Simulation summary

formula; space group; theory; magnetic moment [μB/atom]
Co2Ir; P-3m1; DFT-r2SCAN; 0.00
Zr4Fe4Ge7; I4/mmm; DFT-r2SCAN; 0.00